First-principles data

| formula | case | functional | remark | result |
|---|---|---|---|---|
| α-cristobalite SiO₂(101) surface with a single-silanol density of 4.9 nm⁻² | reaction O-SiCl3* + H → O-SiCl2* + HCl (ligand's removal by a hydrogen atom; following O-H* + SiCl4 → O-SiCl3* + HCl; the grafted Si is bonded to one O of the surface), 1.63 nm² slab cell | r²SCAN+rVV10 | not checked against measurements | adsorption energy before reaction (negative if bound) -0.09 eV; reaction energy from separated reactants to separated products 0.26 eV; reaction energy from separated reactants to adsorbed products, before desorption -0.08 eV; desorption energy of the gaseous product 0.34 eV |
| silicon (100)-(2×1) with a single fluorine on each dimer atom | etch step (*Si)2(*SiF)GeF + HF(g) → (*Si)(*SiF)GeF2 + *SiH (HF breaking the Ge-Si back bond; Ge in place of the reacting Si atom), lateral cell area of 1.18 nm² | r²SCAN+rVV10 | not checked against measurements | adsorption energy before reaction (negative if bound) -0.58 eV; ΔE_rxn (separated reactants → product) -0.01 eV |